Simulation summary

## RbHS (#63), biaxially strained by +2% in the (001) plane
r2SCAN+D3(BJ) results
volume: 25.7 Å³/atom

## K2HgSe (Fm-3m)
WC results
volume: 30.1 Å³/atom

## BaPbBO3Br (#143), biaxially strained by +2.4% in the (0001) plane
r2SCAN-L results
volume: 23.4 Å³/atom

## Mg2Pb2SnS5 (#160), 3 GPa
PET-MAD-S 1.6 (machine-learned potential) results
volume: 21.6 Å³/atom

## Al3N2As (P3m1)
PBEsol results
volume: 13.6 Å³/atom

## HfMnGa (#107)
PBEsol results
volume: 15.0 Å³/atom

## AsNO (Cc)
LDA results
volume: 14.3 Å³/atom

## GaMoO4F (#129), 12 GPa
SOGGA results
volume: 11.9 Å³/atom

## Mg7Se6Te (#160)
r²SCAN results
volume: 27.3 Å³/atom

## Sc2CCl2 (R-3m)
SevenNet-l3i5+D3(BJ) (machine-learned potential) results
volume: 17.9 Å³/atom

## Mg3Cd2ZnO6 (#38)
rVV10 results
volume: 13.0 Å³/atom

## LaAl3 (Pmmn)
vdW-DF2 results
volume: 23.5 Å³/atom

## TaRe (#221)
r²SCAN results
volume: 16.2 Å³/atom

## CaGeF4 (#38)
PET-MAD-S 1.6 (machine-learned potential) results
volume: 14.2 Å³/atom

## ordered AlP0.5As0.5 (#115), biaxially strained by -2% in the (110) plane
PBEsol+D3 results
volume: 21.0 Å³/atom

## KAgTe (P63/mmc)
WC results
volume: 30.7 Å³/atom

## Hf2TiSe6 (#148)
r2SCAN+D3(BJ) results
volume: 24.1 Å³/atom

## In2Ga4AlP7 (#44), +2% [100] uniaxial strain
GFN1-xTB (tight binding) results
volume: 23.3 Å³/atom

## YHfCu4 (#123)
r²SCAN results
volume: 16.1 Å³/atom

## Ti2Pd2Cu2InAl (P-4m2)
PET-OMat-S (machine-learned potential) results
volume: 15.3 Å³/atom

## Ti2TaMoNb2C6 (#5), biaxially strained by -1% in the (001) plane
PBEsol results
volume: 10.3 Å³/atom

## ordered Hf0.5Ti0.5Ge0.5Si1.5 (#5)
PET-OMat-S (machine-learned potential) results
volume: 15.7 Å³/atom

## OsBiSb (Pmn21)
r²SCAN results
volume: 23.0 Å³/atom

## ZrCuSn (#186), biaxially strained by +1.5% in the (0001) plane
PET-OMAD-S (machine-learned potential) results
volume: 18.6 Å³/atom

## BaTiPb2O6 (#99)
PBEsol0 results
volume: 14.1 Å³/atom

## MgCu4In (#216)
SG4 results
volume: 14.1 Å³/atom

## TiPtPd2 (Cmcm)
PBEsol results
volume: 14.6 Å³/atom

## MnPt5Fe2 (#139)
BEEF-vdW results
remark: not the ground state
volume: 15.0 Å³/atom

## BaSr2ZrAl2O9 (P-3m1)
PBEsol results
volume: 12.2 Å³/atom

## MgCd4S5 (Imm2)
r²SCAN results
volume: 24.8 Å³/atom

## TaGeSi (#12)
PBEsol results
volume: 15.1 Å³/atom

## Ir3Zn (P-6m2)
MACE-MPA-0 (machine-learned potential) results
volume: 14.4 Å³/atom